First-principles data

r²SCAN gives Zn2MoO4 (C2/c) (under uniaxial strain of +2.4% in the [010] direction) a harmonic average of the effective mass of holes over crystal directions of 0.380 mₑ, a strain-induced change in total energy of 1.360 meV/atom and a uniaxial stress σ (positive in tension) of 1.673 GPa. r²SCAN gives orthorhombic lead zirconate ((001) plane strained biaxially by +3%, remaining dimensions unchanged) a harmonic average of the effective mass of holes over crystal directions of 0.769 mₑ, a strain-induced change in total energy of 19.93 meV/atom and a half-trace of the in-plane stress tensor (compression negative) of 6.459 GPa.